Compound & Theory & Remark & Calculated gate dielectric bandgap [eV] \\
\hline
amorphous SiO1.71N0.19–GaN interface & dielectric-dependent PBE0 & a learned potential made the glass & 8.546 \\
amorphous Zr0.7La0.3O1.85–4H-SiC interface & dielectric-dependent PBE0 & a learned potential made the glass & 5.729 \\
amorphous Hf0.8Er0.2O1.9 on GaN & dielectric-dependent PBE0 & a learned potential made the glass; 4f levels left out & 6.235 \\
amorphous Zn0.6Ho0.4O1.2 on monolayer MoSe2 & dielectric-dependent PBE0 & a learned potential made the glass; this method failed its lab check; 4f levels left out & 4.149 \\